First-principles data

[WC] SiTi (I-4m2): formation energy per atom = -0.34 eV atom⁻¹; vs observed: SiTi (orthorhombic, Pnma): formation enthalpy = -39.2 kcal/mol